Co1 Ga2 Gd1 in No. 63
functional: r2SCAN
remark: the magnetic order is undecided
total magnetic moment per atom: 1.82 Bohr magnetons per atom

Ba1 Mg1 O6 Sn2 in No. 123
functional: HSE06
calculated direct band gap: 3.84 eV

Ca2 Ge2 Sn1 in No. 127
functional: r²SCAN+rVV10
total magnetic moment per atom: 0.00 Bohr magnetons per atom

Se1 Te1 in No. 1
functional: r²SCAN+rVV10
V/N: 30.2 Å^3/atom

B3 Ca3 In1 O9 in No. 148
functional: r2SCAN
bulk modulus B_0: 65 GPa

B2 Hf1 Ta2 in No. 127, plane: (0 0 1), along: 1 0 0
functional: r2SCAN
ideal shear strength on the (001) plane along the a axis: 30.0 GPa
γ at τ_max: 25 %

Ge3 Ti5 in No. 193, double counting: fixed, bands: r2scan, kelvin: 600
functional: r²SCAN+DMFT at 600 K with a fixed double counting, paramagnetic
charge gap of the paramagnetic DMFT solution: 0.0 eV
mass renormalisation factor within DMFT: 1.22
expt.: Ge3 Ti5 (P63/mcm): band gap = 0 eV (metallic, no gap)

Al1 Ti1 Zr1 in No. 194
functional: r2SCAN
shear modulus μ: 69 GPa
Young's modulus E: 172 GPa

As16S17 in P2, (110) surface
functional: r²SCAN+rVV10
surface energy γ: 0.14 J/m2

SrNi2As4 in Fddd
functional: r2SCAN
V/N: 20.2 Å^3/atom

O1 Ti1 Zr3 in No. 221
functional: r2SCAN
shear modulus μ: 75 GPa
Young's modulus E: 190 GPa

La8 Sb5 Sn1 in No. 82
functional: r²SCAN+rVV10
V/N: 32.6 Å^3/atom

La2SbTe3 in P4/nmm
functional: r²SCAN+rVV10
bulk modulus B_0: 58 GPa

Hg1 Na1 Sb1 (10-12) in No. 186
functional: r2SCAN
remark: perhaps lowered by a distortion
surface energy γ: 0.44 J/m2

Ni1 Sr6 in No. 63
functional: PBEsol
mass density: 3.15 g cm⁻³
E_compound − E_competing phases: 29 meV per atom
N(E_F): 0.98 per eV per atom

perovskite KMgH3
functional: the RPA on a reaction (on r²SCAN's orbitals)
mean ΔE_RPA for complete H2 loss: 1.23 eV per molecule